First-principles data

NaLiNb2O6 (space group R3), neutral Li interstitial, 40-atom cell
functional: GGA-PBEsol
remark: doubtful
net spin moment of the cell: 0.013 μB
largest spin moment on one atom: 0.002 μB

trigonal Ga4Se3S (space group No. 156), Ge-for-Ga substitution (site 3 of 4), -2.4% biaxial strain in the (0001) plane, 1/16 doping
functional: PBE+rVV10L
remark: doubtful: the moment doesn't fit the electron count, so bands are partly filled on this k-mesh
net spin moment of the cell: 0.516 μB
largest spin moment on one atom: 0.081 μB

monoclinic YSc2Al2N5 (space group No. 12), neutral interstitial H atom, 30-atom supercell
functional: r²SCAN
remark: doubtful
net spin moment of the cell: 1 μB

rhombohedral Sr2LaRuO6 (space group No. 148), Ca-for-La substitution, 1-in-4 replacement
functional: r²SCAN+D3(BJ)
remark: not the ground state; doubtful
net spin moment of the cell: 11 μB